First-principles data

Within r²SCAN+U+rVV10, Cu3KO4 (Cmmm, no. 65) is found to have a calculated density of 4.38 g/cm3.
Ca7La5Os4O24 (P1) was studied in r2SCAN meta-GGA, where its volume per atom equals 13.5 Å^3/atom.
Within HSE06, of the electrons alone, at long wavelengths, Ti2HfO6 (Pnma, no. 62) is found to have a refractive index of 2.308 and a birefringence δ of 0.041.
Within r2SCAN meta-GGA, TiScO3 (Pnma, no. 62) is found to have a calculated density of 4.48 g/cm3, an energy relative to competing phases of 72 meV/atom and a cohesive energy Ec of 6.87 eV atom⁻¹.
Mn2YGe2 (I4/mmm, no. 139) was studied in r2SCAN meta-GGA, where its volume per atom equals 18.1 Å^3/atom.
Within r²SCAN+rVV10, ZnCu2CsGe (P4/nmm, no. 129) is found to have a bulk modulus of 21 GPa.
Within rev-vdW-DF2, Ba3Be2Si2 (R-3m) is found to have a barrier height for layer gliding of 0.85 meV/Å² and an energy barrier for interlayer sliding at the more resistant gap if two exist of 0.85 meV/Å².
A neutral tellurium-site vacancy in InMgSbTe (Pmn2_1, no. 31) was studied in r²SCAN+rVV10, where its vacancy-induced change in total magnetic moment equals 0.00 μB.
Interstitial H in La6Pd3ZnSn2 (Amm2) was studied in r2SCAN meta-GGA, where its binding energy of a single interstitial H atom equals 0.93 eV, its excess volume of the cell with one added H atom over the pristine cell equals 1.2 Å³ and its net spin moment change of the simulation cell after inserting one hydrogen atom equals 0.00 μB.
Within r2SCAN meta-GGA, NiBO3 (Cmcm, no. 63) is found to have a volume per atom of 8.6 Å^3/atom.
Ti7C4Bi3 (Immm, no. 71) was studied in DFT (PBEsol), where its volume per atom equals 15.8 Å^3/atom.
Within r2SCAN meta-GGA, WLi4O5 (P-1, no. 2) is found to have an energy gain on self-trapping of an excess electron of 0.72 eV, an energy of the self-trapped electron level below the conduction band edge of 1.80 eV and a depth of the small electron polaron state localised on tungsten of 1.80 eV.
Mg10GeTe12 (P3, no. 143) was studied in r²SCAN+rVV10, where its calculated band-gap energy equals 1.09 eV.
Within HSE06 hybrid DFT, Ta2Zn2NF11 (I4/mmm, no. 139) is found to have a volume per atom of 15.8 Å^3/atom.
Tc2V2Si (I4/mmm, no. 139) was studied in r2SCAN meta-GGA, where its E_form equals -0.49 eV atom⁻¹.
NaCsSiAs2 (Cmme, no. 67) was studied in r²SCAN+rVV10, where its bulk modulus equals 19 GPa.
V2MnO4 (Fd-3m, no. 227) was studied in SCAN (remark: the magnetic order is undecided), where its net spin moment equals 0.43 μB/atom. As measured, it has a saturation moment per atom of 0.293 μB (spinel).
Within r²SCAN+U, ScFeCa2O6 (P2_1/c, no. 14) is found to have a volume per atom of 11.2 Å^3/atom.
Zn3Na2O2Se2 (C2/c, no. 15) was studied in r2SCAN meta-GGA, where its E_form equals -1.26 eV atom⁻¹.
Sn2HfPtPb2O12 (P2/c, no. 13) was studied in r²SCAN+rVV10, where its E_form equals -1.71 eV atom⁻¹.
Within HSE06+D3, SnCdLiNaS4 (P2/m, no. 10) is found to have a volume per atom of 18.8 Å^3/atom.
Within r²SCAN+U, UCu16Gd7O32 (P2, no. 3) (remark: the magnetic order is undecided) is found to have a net spin moment of 0.57 μB/atom.
Within r2SCAN meta-GGA, Hf3Te2 (I4/mmm) is found to have a net spin moment of 0.00 μB/atom.
Hf6TaIn3C6Bi2 (P-3m1, no. 164) (face: (0 1 7)) was studied in r²SCAN+rVV10, where its area fraction of {017} facets in the Wulff shape equals 28 %.
OsGe2 (Cmce, no. 64) was studied in r²SCAN+rVV10, where its calculated density equals 11.73 g/cm3, its energy relative to competing phases equals 104 meV/atom, its cohesive energy Ec equals 5.54 eV atom⁻¹ and its density of states at the Fermi energy equals 0.07 per eV per atom. Experiment gives OsGe2 (monoclinic, C2/m) a density of 11.9 g/cm³ (X-ray density).
Within r2SCAN meta-GGA, Al17P18H3 (R3m, no. 160) is found to have a calculated density of 2.26 g/cm3 and a cohesive energy Ec of 4.04 eV atom⁻¹.
CdCu2BaO4 (I-42m, no. 121) was studied in DFT (PBEsol), where its calculated band-gap energy equals 0.00 eV.
the Ga2AgLiO4 (01-12) surface (P-3m1, no. 164) was studied in r2SCAN meta-GGA, where its surface formation energy equals 0.86 J/m2.
AlGaHf2 (P2_1/c, no. 14) was studied in r2SCAN meta-GGA, where its calculated density equals 10.00 g/cm3, its energy relative to competing phases equals 49 meV/atom, its cohesive energy Ec equals 5.28 eV atom⁻¹ and its density of states at the Fermi energy equals 0.40 per eV per atom.
The (001) surface of Ac5OsS4 (I4/m) was studied in r2SCAN meta-GGA, where its molecular N2 adsorption energy (DFT, r2SCAN) equals -1.21 eV.
Within r2SCAN meta-GGA, Zn2Al (P4/mmm) is found to have a volume per atom of 14.9 Å^3/atom.
SnZnNa2O4 (Pc, no. 7) was studied in HSE06 hybrid DFT, where its calculated Eg (direct) equals 3.47 eV and its calculated band-gap energy (incl. SOC) equals 3.47 eV.